- Pt3In8Ga (space group Pm-3m), (111) surface, 7.4 Å film: r²SCAN+SOC (remark: doubtful: it includes the strain energy of another functional's geometry) γ_surf 0.8 J m⁻²
- Ti5AlPb2 (1 0 1) (space group I4/mcm), 11.6 Å film: optPBE-vdW (remark: doubtful: it includes the strain energy of another functional's geometry) γ_surf 1.6 J m⁻²
- ScHfIr2 (1 0 0) (space group I4/mmm), 8.8 Å film: BEEF-vdW (remark: doubtful: it includes the strain energy of another functional's geometry) γ_surf 1.8 J m⁻²
- Pd8Sn (1 1 0) (space group I4/mmm), 5.9 Å film: SevenNet-l3i5 (machine-learned potential) γ_surf 1.4 J m⁻²
- Zr4Al (0 0 1) (space group I4/m), 6.4 Å film: PBEsol γ_surf 1.7 J m⁻²
- La3Pd3Ge (0 1 0) (space group Imm2), 8.6 Å film: PBEsol γ_surf 1.1 J m⁻²
- CoPt2Cu (1 0 0) (space group I4/mmm), 7.6 Å film: EAM (force field) γ_surf 2.5 J m⁻²
- Pb3Sn2STe4 (11-20) (space group R3m), 6.7 Å film: PBEsol γ_surf 0.4 J m⁻²
- CsRbO2Cl (0 1 0) (space group Cm), 7.3 Å film: r²SCAN+D3(BJ) (remark: doubtful: the cells may differ in a second way, such as a distortion that only some of them made, so their differences needn't come from the stated change) γ_surf 0.2 J m⁻²
- Co3Al4 (0001) (space group R-3m), 19.2 Å film: HSE03 (remark: doubtful: it includes the strain energy of another functional's geometry) γ_surf 1.8 J m⁻²
- Co3Ni2Si5 (space group P4/mmm), (110) surface, 3.9 Å film: HSE06 (remark: doubtful: it includes the strain energy of another functional's geometry) γ_surf 1.0 J m⁻²
- HfPtNiZn (1 0 0) (space group I-4m2), 7.9 Å film: HSEsol (remark: doubtful: it includes the strain energy of another functional's geometry) γ_surf 2.1 J m⁻²
- Fe3Co2Pt4Ni (1 1 0) (space group Pmm2), 4.3 Å film: PBEsol γ_surf 2.1 J m⁻²
- FePd3 (space group I4/mmm), (100) surface, 7.7 Å film: MEAM (force field) γ_surf 2.0 J m⁻²
- SrZnSn2 (space group P21/m), (010) surface, 6.8 Å film: PBEsol (remark: doubtful: the reference from which the result counts may be unsound) γ_surf 0.7 J m⁻²
- AuTe2Cl (space group Cm), (010) surface, 8.0 Å film: HSE06 (remark: doubtful: it includes the strain energy of another functional's geometry) γ_surf 0.2 J m⁻²
- Sc2In3 (1 0 0) (space group P4/m), 3.5 Å film: LDA (remark: doubtful: it includes the strain energy of another functional's geometry) γ_surf 1.3 J m⁻²
- AgGaSTe (space group Cc), (010) surface, 8.4 Å film: r²SCAN+SOC (remark: doubtful: it includes the strain energy of another functional's geometry) γ_surf 0.3 J m⁻²
- PdAuCuSn2 (11-20) (space group P3m1), 8.8 Å film: N12 (remark: doubtful: it includes the strain energy of another functional's geometry) γ_surf 0.8 J m⁻²
- Zr4NiBi2 (1 0 1) (space group I4/mcm), 11.5 Å film: r²SCAN+rVV10 (remark: doubtful: it includes the strain energy of another functional's geometry) γ_surf 1.6 J m⁻²
- LuScO2 (11-20) (space group R-3m), 8.6 Å film: PET-OMat-S (machine-learned potential) γ_surf 1.0 J m⁻²
- Po (space group R-3m), (10-10) surface, 12.4 Å film: HSE06 (remark: doubtful: it includes the strain energy of another functional's geometry) γ_surf 0.2 J m⁻²
- LuFeNO (1 1 0) (space group P4/mmm), 9.2 Å film: vdW-DF (remark: doubtful: it includes the strain energy of another functional's geometry) γ_surf 0.8 J m⁻²
- Ru5AuGa6 (0 0 1) (space group Immm), 19.1 Å film: r²SCAN+rVV10+SOC (remark: doubtful: it includes the strain energy of another functional's geometry) γ_surf 2.2 J m⁻²